CsMo(SO4)2 (P-3)
functional: r2SCAN+U
average volume per atom: 15.9 Å³/atom

K<sub>6</sub>O(OH)<sub>4</sub> (#186)
functional: r2SCAN meta-GGA
average volume per atom: 15.5 Å³/atom